Computed values

reaction of HF with WO2(OH)–OWO2OH (model compound for WO3) that cleaves the W–O linkage in aqueous solution, no further explicit waters, etchant at 1 mol/L, a path on which the metal first binds the new group by B3LYP-D4/C-PCM (remark: this method missed its lab check; the metal has fewer neighbors than in many solids, so may react far more easily than its film; the metal may hold too few waters; ωB97M-V's barriers on metals are below measured ones; forms with a further bridge, which can be much lower, were left out) → Gibbs energy change at 25 °C on going from the structure at the foot of the ωB97M-V barrier to the one at its top 44.8 kJ/mol
SiH3CH3* dissociation to SiH2CH3* + H* on the (110) face of Si-terminated Mo3Si carrying 3.7 PF3 per nm², supercell area of 1.35 nm² by harmonic transition-state theory on rev-vdW-DF2 (remark: this method missed its lab check on clean surfaces' barriers; the saddle has no imaginary mode on a rigid slab; the layer rearranges into a higher form than its reference, and a lower one may exist) → log10 of the reactive uptake coefficient at 300 °C, excluding site blocking by the layer 0.0
Sc solute atom at a CSL interface of Cu(111) and Ru(0001), substitution at the most open Cu site, coverage one solute per 0.72 nm², 13:12 surface-cell coincidence, twist 16.1°, Ru strained -2.7%/-2.7% by r²SCAN (remark: not checked against measurements; an idealized interface, with no sites tried inside the Ru) → segregation energy from substitutional solution in bulk copper (negative when the solute is bound) -0.70 eV
monoclinic ZrO2, germanium–germanium defect pair (Ge(Zr)–Ge(Zr)), charge +1, spin 1/2, about Ci symmetry, nucleus: Zr with 7 O at 2.03 to 2.44 Å, 3.92 Å from the atom with the most spin, mean of 2 alike by r2SCAN on HSE06 geometries (remark: the isotropic part lacks core polarization; in a test radical the isotropic part was over 25% off the all-electron value) → ⁹¹Zr dipolar hyperfine term T (A∥ = a_iso + 2T) -0.38 MHz